Computed values

Formula  Space group  Case  Functional  Result  lab value
Lu3ScC2F4  Cm  -  LC-ωPBE  calculated smallest direct gap 6.646 eV  -
rock-salt BaO  -  -  evGW0@PBEsol  calculated smallest direct gap 3.544 eV  smallest direct gap 3.98 eV (NaCl type, single crystal, 2 K, direct gap at X point)
AsGa2In3P4  Imm2  -1% equibiaxial strain in (001)  DD-r²SCANH  calculated smallest direct gap 1.477 eV  -
SrCa5P3At3  Cm  -  rev-vdW-DF2  calculated smallest direct gap 1.938 eV  -
BeHg2Zn2Se5 (beryllium mercury zinc selenide)  I-4m2  -1.2% [100] uniaxial strain  N12-SX  calculated smallest direct gap 1.344 eV  -
LiIn3Sb2Te2  P-4m2  -  HSE06  calculated smallest direct gap 0.894 eV  -
Ba2GeO6Sn  P21  -  DD-PBE0  calculated smallest direct gap 5.714 eV  -
Ba3Zn3SbAs2H3  R3  -  HSEsol  calculated smallest direct gap 2.067 eV; hole mass (harmonic mean over directions) 0.249 m_e; shear modulus (Hill average) 37.58 GPa; Young's modulus (Hill average) 90.81 GPa; elastic constant C11 123.3 GPa; elastic constant C12 31.82 GPa  -